Q: What does HSE give for SrLaMgRuO6 (Pc) (remark: or more, without spin-orbit coupling)?
A: The hole mass in HSE06, in the heaviest direction is 50 mₑ.